PBEsol ΔSCF on r2SCAN+rVV10 geometries run on clean W(110) surface, C atom (bonded to H and 2 C, and to W of the surface; C-C 1.48 to 1.49 Å, C-surface W 2.22 Å) of intact adsorbed Mo(C6H6)2, coverage 0.88 per nm² (remark: its lab check passed, but had no case like this; partly dissociated, with a bond stretched by over 18%) finished: core-level C 1s binding energy (from the Fermi level, calibrated to one measured line) = 283.78 eV
r2SCAN ΔSCF on r2SCAN+rVV10 geometries run on clean Mo(110) surface, C atom (bonded to 3 H and C; one of 8 alike) of intact adsorbed Ta(NtBu)(NEt2)3, coverage 0.65 per nm² (remark: its lab check passed, but had no case like this; the hole is probably overscreened in this small cell; a charge-transfer final state, so the main line may lie higher) finished: core-level C 1s binding energy (from the Fermi level, calibrated to one measured line) = 285.37 eV
PBEsol ΔSCF on r2SCAN+rVV10 geometries run on buckled-dimer Si0.5Ge0.5(100)p(2×2) surface without adsorbates, C atom (in C2H5; bonded to 2 H and C, and to Si of the surface) of reacted GaEt3 (split into C4H10Ga (on Ge) and C2H5 (on Si)), coverage 0.82 per nm² (remark: its lab check passed, but had no case like this; one random arrangement of the alloy; other products may be lower) finished: core-level C 1s binding energy (from the vacuum level of the adsorbate-free surface, calibrated to one measured line) = 288.88 eV
PBEsol ΔSCF on r2SCAN+rVV10 geometries run on hydroxylated h-La2O3(0001) with 10.0 OH nm⁻², C atom (in C9H24HfN3; bonded to 2 H, N and C; one of 3 alike) of the adsorbed product of the step O-H* + Hf(NEtMe)4 → O-Hf(NEtMe)3* + HNEtMe, coverage 0.83 per nm² (remark: its lab check passed, but had no case like this; one of several forms of this termination; the surface is metastable, as it has a lower form; the product may have lower forms; a little less sure, as it converged slowly) finished: core-level C 1s binding energy (from the vacuum level of the adsorbate-free surface, calibrated to one measured line) = 289.36 eV
PBEsol ΔSCF on r2SCAN+rVV10 geometries run on Si(100)-(2×1) with two F atoms per dimer, one at each end, C atom (in C2H5; bonded to 2 H and C, and to Si of the surface) of reacted AlEt3 (split into C4H10AlF (with F from the slab, on F) and C2H5 (on Si)), coverage 0.85 per nm² (remark: its lab check passed, but had no case like this; other products may be lower) finished: core-level C 1s binding energy (from the vacuum level of the adsorbate-free surface, calibrated to one measured line) = 289.94 eV
r2SCAN ΔSCF on r2SCAN+rVV10 geometries run on clean monoclinic HfO2(-111) slab, C atom (in C4H9O; bonded to 3 H and C; one of 3 alike) of reacted tBuOH (split into C4H9O (on Hf) and H (on O)), coverage 0.76 per nm² (remark: its lab check passed, but had no case like this; other products may be lower) finished: core-level C 1s binding energy (from the vacuum level of the adsorbate-free surface, calibrated to one measured line) = 289.95 eV
r2SCAN ΔSCF on r2SCAN+rVV10 geometries run on bare Cu(111), C atom (in C11H10Co2O5; bonded to O and Co) of the adsorbed product of the step CCTBA → CO* + C11H10Co2O5* (CCTBA dissociates at its Co-C bond), coverage 1.14 per nm² (remark: its lab check passed, but had no case like this; the product may have lower forms) finished: core-level C 1s binding energy (from the Fermi level, calibrated to one measured line) = 286.55 eV
r2SCAN ΔSCF on r2SCAN+rVV10 geometries run on clean rutile SnO2(110), C atom (in C5H7O2; bonded to O and 2 C; one of 2 alike) of reacted acetylacetone (enol) (split into C5H7O2 (on Sn) and H (on O)), coverage 0.78 per nm² (remark: its lab check passed, but had no case like this; other products may be lower; less sure, as electrons probably drifted into a level that the hole pulls down) finished: core-level C 1s binding energy (from the vacuum level of the adsorbate-free surface, calibrated to one measured line) = 292.91 eV
PBEsol ΔSCF on r2SCAN+rVV10 geometries run on clean anatase-TiO2(101) slab, C atom (bonded to 3 H and C) of intact adsorbed EtSH, coverage 0.86 per nm² (remark: its lab check passed, but had no case like this) finished: core-level C 1s binding energy (from the vacuum level of the adsorbate-free surface, calibrated to one measured line) = 290.36 eV
PBEsol ΔSCF on r2SCAN+rVV10 geometries run on α-cristobalite SiO2 (101) with silanol number α_OH = 4.9 nm⁻² (single silanols), C atom (in a molecule with no bond to the surface; bonded to 3 H and C) of intact adsorbed HNEtMe, coverage 0.61 per nm² (remark: its lab check passed, but had no case like this; at best metastable, as a reacted form is lower) finished: core-level C 1s binding energy (from the vacuum level of the adsorbate-free surface, calibrated to one measured line) = 290.32 eV
HSE06 ΔSCF on r2SCAN+rVV10 geometries run on pristine (0001) facet of β-phase Si3N4, C atom (in C4H9Si; bonded to 2 H and Si, and to Si of the surface; one of 3 alike) of reacted SiMe4 (split into C4H9Si (on Si) and 3 × H (on N)), coverage 0.67 per nm² (remark: its lab check passed, but had no case like this; the surface is metastable, as it has a lower form; other products may be lower) finished: core-level C 1s binding energy (from the vacuum level of the adsorbate-free surface, calibrated to one measured line) = 289.46 eV
r2SCAN ΔSCF on r2SCAN+rVV10 geometries run on hydroxylated wz-ZnO(0001) (5.6 μ-OH nm⁻²), C atom (in C6H15InN; bonded to 2 H, C and In) of the adsorbed product of the step O-H* + InMe2(dmp) → O-InMe(dmp)* + CH4 (dmp = 3-dimethylaminopropyl), coverage 0.92 per nm² (remark: its lab check passed, but had no case like this; the slab has an unscreened polarization field; the slab's own field lowers the top's lines by roughly 0.2 eV against the substrate's; the product may have lower forms) finished: core-level C 1s binding energy (from the vacuum level of the adsorbate-free surface, calibrated to one measured line) = 287.19 eV
HSE06 ΔSCF on r2SCAN+rVV10 geometries run on clean InP(110) slab, C atom (in C2H5; bonded to 2 H and C, and to In of the surface) of the adsorbed product of the step ZnEt2 → ZnEt* + Et*, coverage 0.68 per nm² (remark: its lab check passed, but had no case like this; the product may have lower forms) finished: core-level C 1s binding energy (from the vacuum level of the adsorbate-free surface, calibrated to one measured line) = 288.09 eV
PBEsol ΔSCF on r2SCAN+rVV10 geometries run on bare AlN(10-10), C atom (in C2H5; bonded to 3 H and C) of reacted GaEt3 (split into C4H10Ga (on Al and N) and C2H5 (on Al)), coverage 1.08 per nm² (remark: its lab check passed, but had no case like this; other products may be lower) finished: core-level C 1s binding energy (from the vacuum level of the adsorbate-free surface, calibrated to one measured line) = 289.33 eV
r2SCAN ΔSCF on r2SCAN+rVV10 geometries run on pristine (010) facet of β-phase Ga2O3, C atom (bonded to H, 2 C and Hf) of intact adsorbed HfCp(NMe2)3, coverage 0.73 per nm² (remark: its lab check passed, but had no case like this; the surface is metastable, as it has a lower form; partly dissociated, with a bond stretched by over 18%; a bond of the surface opens) finished: core-level C 1s binding energy (from the vacuum level of the adsorbate-free surface, calibrated to one measured line) = 289.37 eV
PBEsol ΔSCF on r2SCAN+rVV10 geometries run on hydroxylated bixbyite In2O3(111), with 3.4 bridging OH per nm², C atom (in C5HF6O2; bonded to 3 F and C; C-F 1.33 to 1.37 Å, C-C 1.54 Å) of reacted hexafluoroacetylacetone (enol) (split into C5HF6O2 (on In) and H (on O)), coverage 0.56 per nm² (remark: its lab check passed, but had no case like this; other products may be lower; less sure, as electrons probably drifted into a level that the hole pulls down) finished: core-level C 1s binding energy (from the vacuum level of the adsorbate-free surface, calibrated to one measured line) = 296.73 eV
r2SCAN ΔSCF on r2SCAN+rVV10 geometries run on a-InGaZnO4 with OH coverage of 6.9 nm⁻², C atom (in C6H14O2Ti; bonded to 3 H and C; one of 4 alike) of the adsorbed product of the step O-H* + O-Ti(OiPr)3* → (O)2Ti(OiPr)2* + iPrOH (earlier: Ti(OiPr)4 binds at O-H and loses OiPr as iPrOH), coverage 0.86 per nm² (remark: its lab check passed, but had no case like this; one small patch, and a learned potential made the glass; the surface is metastable, as it has a lower form; the product may have lower forms) finished: core-level C 1s binding energy (from the vacuum level of the adsorbate-free surface, calibrated to one measured line) = 289.73 eV
PBEsol ΔSCF on r2SCAN+rVV10 geometries run on adsorbate-free Ge(100) with buckled Ge-Ge dimers in a p(2×2) arrangement, C atom (bonded to 3 H and N; one of 6 alike) of intact adsorbed ZrCp(NMe2)3, coverage 0.78 per nm² (remark: its lab check passed, but had no case like this) finished: core-level C 1s binding energy (from the vacuum level of the adsorbate-free surface, calibrated to one measured line) = 290.61 eV
r2SCAN ΔSCF on r2SCAN+rVV10 geometries run on bare Pd(111), C atom (bonded to H, 2 C and Ru; C-C 1.43 to 1.44 Å, C-Ru 2.17 Å; one of 3 alike) of intact adsorbed Ru(EtCp)2, coverage 0.95 per nm² (remark: its lab check passed, but had no case like this; partly dissociated, with a bond stretched by over 18%) finished: core-level C 1s binding energy (from the Fermi level, calibrated to one measured line) = 284.53 eV
r2SCAN ΔSCF on r2SCAN+rVV10 geometries run on clean Ta(110) surface, C atom (bonded to H and 2 C, and to 2 Ta of the surface; one of 5 alike) of intact adsorbed aniline, coverage 0.81 per nm² (remark: its lab check passed, but had no case like this) finished: core-level C 1s binding energy (from the Fermi level, calibrated to one measured line) = 285.18 eV
r2SCAN ΔSCF on r2SCAN+rVV10 geometries run on hydroxylated α-Al2O3(1-102) surface with 4.1 terminal and 4.1 bridging OH groups per nm², C atom (bonded to 2 C and N) of intact adsorbed aniline, coverage 0.82 per nm² finished: core-level C 1s binding energy (from the vacuum level of the adsorbate-free surface, calibrated to one measured line) = 290.88 eV
PBEsol ΔSCF on r2SCAN+rVV10 geometries run on TiN(111) slab capped by a complete O plane in place of the next N plane, with one O–H bond per three capping O atoms, C atom (in C2H6In; bonded to 3 H and In; one of 2 alike) of the adsorbed product of the step O-H* + InMe3 → O-InMe2* + CH4, coverage 1.08 per nm² (remark: its lab check passed, but had no case like this; an idealized termination; the product may have lower forms; the hole is probably overscreened in this small cell) finished: core-level C 1s binding energy (from the Fermi level, calibrated to one measured line) = 284.42 eV
r2SCAN ΔSCF on r2SCAN+rVV10 geometries run on clean Pt(111) surface, C atom (in C2H6N; bonded to 3 H and N; one of 2 alike) of the adsorbed product of the step Ti(NMe2)4 → Ti(NMe2)3* + NMe2*, coverage 0.94 per nm² (remark: its lab check passed, but had no case like this; the program warned about the relaxation's electronic state; the product may have lower forms) finished: core-level C 1s binding energy (from the Fermi level, calibrated to one measured line) = 285.00 eV
r2SCAN ΔSCF on r2SCAN+rVV10 geometries run on clean Ir(111) surface, C atom (bonded to 2 H, N and C; one of 4 alike) of intact adsorbed Hf(NEtMe)4, coverage 0.63 per nm² (remark: its lab check passed, but had no case like this; a charge-transfer final state, so the main line may lie higher) finished: core-level C 1s binding energy (from the Fermi level, calibrated to one measured line) = 285.49 eV
HSE06 ΔSCF on r2SCAN+rVV10 geometries run on bare 4H-SiC(11-20), surface C atom (bonded to 3 Si, and to C of the adsorbate; level with the adsorbate-free surface's top heavy atom) beside reacted InMe3 (split into CH3In (on C and Si), CH3 (on Si) and CH3 (on C)), coverage 0.93 per nm² (remark: its lab check passed, but had no case like this; other products may be lower) finished: core-level C 1s binding energy (from the vacuum level of the adsorbate-free surface, calibrated to one measured line) = 288.23 eV, core-level C 1s binding-energy shift (relative to the substrate's own line) = 0.33 eV
r2SCAN ΔSCF on r2SCAN+rVV10 geometries run on bare cubic TaN(100), distorted, C atom (bonded to 2 H and 2 C; 2.9 Å above the adsorbate-free surface's top heavy atom) of intact adsorbed Ru(EtCp)2, coverage 0.65 per nm² (remark: its lab check passed, but had no case like this; the thin slab distorts; the surface is metastable, as it has a lower form; a lower magnetic state wasn't used; partly dissociated, with a bond stretched by over 18%; the slab is probably too thin, so it may be 0.4 eV off; a bond of the surface opens) finished: core-level C 1s binding energy (from the Fermi level, calibrated to one measured line) = 285.53 eV
PBEsol ΔSCF on r2SCAN+rVV10 geometries run on clean Ru(0001) surface, C atom (bonded to 3 H and C; one of 3 alike) of intact adsorbed dicobalt hexacarbonyl tert-butylacetylene, coverage 0.63 per nm² (remark: its lab check passed, but had no case like this; partly dissociated, with a bond stretched by over 18%; a charge-transfer final state, so the main line may lie higher) finished: core-level C 1s binding energy (from the Fermi level, calibrated to one measured line) = 283.92 eV